NiSi (space group Pnma), free-standing 0.67 nm thick (010) film, 4 atomic layers, with 3.5 Cl atoms/nm² adsorbed in an ordered layer on the top face / PBEsol on rescaled r²SCAN geometries / density of states at the Fermi level (per atom of the conductor) 0.342 states/(eV atom)